isolated Hf impurity on an outermost-layer site of the (100) surface of ferromagnetic Ni; RPBE on rescaled rev-vdW-DF2 geometries (remark: the same calculation in rev-vdW-DF2 missed its lab check on pure metals); energy to replace one nickel atom with hafnium, using solid hafnium and ferromagnetic solid nickel as reservoirs -1.59 eV; E_seg (vs. equivalent site 5.2 Å deep, negative when this site is preferred) -0.44 eV
beta-silicon nitride, defect pair of silicon on the nitrogen site and magnesium on the silicon site, on the N site with 3 Si neighbours at a mean 1.74 Å, net spin 0 μB at charge +3 and 1 μB at charge +2; DD-r2SCAN (remark: it has rearranged away from the named sites; such values missed their lab check); relaxation energy in charge state +3, from the equilibrium geometry of charge state +2 1.04 eV; relaxation energy in charge state +2, from the equilibrium geometry of charge state +3 1.16 eV
antiparallel bilayer CaI₂ with AbC AcB stacking, sites lettered from the bottom, anions in capitals; optB86b-vdW (remark: not checked against measurements); vacuum-aligned VBM (upper-side vacuum) -6.739 eV; EC − E_vac,top -3.036 eV
hydroxylated α-Al₂O₃(0001) (15.3 bridging OH/nm²), Cl atom (in Cl2Zr; bonded to Zr; one of 2 alike) of the adsorbed product of the step O-H* + O-ZrCl3* → (O)2ZrCl2* + HCl (earlier: ZrCl4 binds at O-H and loses Cl as HCl), coverage 0.73 per nm²; r2SCAN+rVV10 (remark: the product may have lower forms); bond length d(Cl-Zr) 2.50 Å; vertical distance above the highest heavy atom of the adsorbate-free surface 2.9 Å
OsAl (Pm3̄m, no. 221), tungsten on the aluminum site, rich limits set by the pure elements or spontaneous vacancies, ignoring other compounds; optB86b-vdW on r2SCAN geometries (remark: not checked against measurements); solution energy of W under Os-rich conditions, relative to bulk W -0.54 eV; solution energy of W under Al-rich conditions, relative to bulk W 0.20 eV
B-doped InGaZnO₄ (R3m, 25% of Zn sites substituted, 3.1×10²¹ cm⁻³), crystal with Ga and Zn in separate layers, periodic array of neutral dopants, at the undoped r2SCAN lattice, site symmetry m, no spin-orbit coupling; LAK on r2SCAN geometries (remark: the same calculation in HSE06 missed its lab check; the host is distorted throughout the cell; another form is close in energy, and other methods may prefer it); conductivity effective mass along c (pristine host, rigid-band model, same electron density) 0.960 m_0; Drude effective mass transverse to the c axis of the dopant-free host with the same number of electrons in rigid bands 0.555 m_0
slab model of the orthorhombic Pbcn ZrO₂ (101) surface (free-standing, 5 cation layers), indexed on a 5.0 × 5.6 × 5.2 Å cell, bare; r2SCAN+rVV10 (remark: not checked against measurements; the Pbcn crystal isn't quite a minimum; it may have no barrier to the lower form; only metastable); surface energy per unit area (mean of both faces) 1.77 J/m^2; relative energy (vs. this slab's lowest-energy structure found) 44 meV per cation; magnitude of the vacuum-level step across the film 0.37 eV
the aqueous conversion of [Sn(NO3)(OH)(H2O)] (roughly pyramidal, with the ion at the apex, singlet, ligand bound by 2 O) to [Sn(NO3)(OH)(H2O)2] (seesaw, singlet, ligand bound by 1 O), balanced by liquid water; ligand, in any protonation state: nitrate; ωB97M-V/SMD//B3LYP-D4 with no outer waters (remark: not checked against measurements); change in standard Gibbs free energy at 25 °C 6.8 kJ mol⁻¹
Ir(111) with no preadsorbed species, band of the symmetric C-H stretch of CH2 bonded to C and Ir (mixed with the antisymmetric C-H stretch of CH3 bonded to C; one mode per cell) at the reacting site before the step ZnEt* → Zn* + Et* (earlier: ZnEt2 dissociates at its bond to Et), 1.0 nm² cell; rev-vdW-DF2 (remark: such values missed their lab check in r2SCAN+rVV10); harm. freq. 2922 1/cm
4H-silicon carbide, defect pair of titanium on the silicon site and arsenic on the silicon site, 4H polytype, charge 0, spin 1/2, on the hexagonal site of Si and the quasi-cubic site of Si, about Cs symmetry, nucleus: As with 4 C at 1.89 to 1.94 Å, part of the defect, 3.2 Å from the atom with the most spin; r2SCAN on HSE06 geometries (remark: the isotropic part lacks core polarization; in a test radical the isotropic part was over 25% off the all-electron value); isotropic part of the ⁷⁵As hyperfine interaction 398 MHz; axial component T of the As-75 hyperfine tensor (A∥ = a_iso + 2T) 6.79 MHz
amorphous 1:1:4 indium-gallium-zinc oxide, Zn atom (neighbours O at 1.90, 1.94 and 1.99 Å; H at 1.75 Å; nearest metal Zn at 2.83 Å; 1.75 Å from the defect) at an O vacancy holding one H (charge 0; as H on metal; the missing O was bonded to 1 In and 2 Zn; nearest metals Zn at 1.8 Å, Zn at 1.9 Å, In at 2.5 Å, Zn at 2.8 Å and In at 3.0 Å); HSE06 on r2SCAN geometries (remark: not checked against measurements; a learned potential made the glass; the isotropic part lacks core polarization; this form is never the stable one in HSE06); isotropic HFCC of ⁶⁷Zn 10.5 MHz; smallest-magnitude principal value of the ⁶⁷Zn hyperfine tensor 8.5 MHz; intermediate-magnitude principal value of the ⁶⁷Zn hyperfine tensor 10.0 MHz; largest-magnitude ⁶⁷Zn A-tensor principal component 13.0 MHz
polar Pca2₁ Hf₀.₅Zr₀.₅O₂ containing Ba on 3.12% of cation sites together with compensating O-site vacancies on 1.56% of O sites, clamped to the polar phase's (111) plane at -1% biaxial strain, in its own lowest orientation, one quasi-random Zr16Hf15BaO63 cell; r2SCAN+rVV10; ECN of O 3.3; mean bond length around O 2.130 Å
HZO (HfZrO₄) (Pc, no. 7), defect pair of tungsten on the hafnium site and gallium on the hafnium site, polar orthorhombic phase, Hf and Zr in alternate (001) planes, charge -1, spin 1, about C1 symmetry; PBEsol on HSE06 geometries; sum of Ga atomic spin populations 0.01 electrons; sum of Hf atomic spin populations 0.05 electrons; sum of O atomic spin populations 0.47 electrons; sum of W atomic spin populations 1.36 electrons; sum of Zr atomic spin populations 0.11 electrons
isolated Sb adatom at a close-packed step edge of Nb(110); RPBE (remark: not checked against measurements; the slab's magnetism may be an artefact); adsorption energy of the adatom attached to the step from the lower terrace, free-atom reference (negative = bound) -4.616 eV
O-decorated V_N near the interface between Al₂O₃ and GaN(0001), 4.1 Å into the GaN from interface 1, the Ga face, (0001), of GaN against Al2O3; HSE06 (remark: one site in one model); total spin moment in charge state +1 0.00 μB; distance from the O atom to its nearest bonded neighbor, Ga, in the +1 charge state 2.034 Å; net atomic charge on the O atom from IAO population analysis, charge state +1 -0.70 e
gallium arsenide (GaAs), iridium interstitial, charge +2, spin 1/2, about Cs symmetry, nucleus: Ga with 4 As at 2.44 to 2.47 Å, 4.1 Å from the atom with the most spin, mean of 2 alike; HSE06 (remark: the isotropic part lacks core polarization); gallium-69 hyperfine parameter along the principal axis of weakest coupling 70.9 MHz; middle principal value of A(⁶⁹Ga) by magnitude 72.3 MHz; largest-magnitude principal value of the ⁶⁹Ga hyperfine tensor 94.4 MHz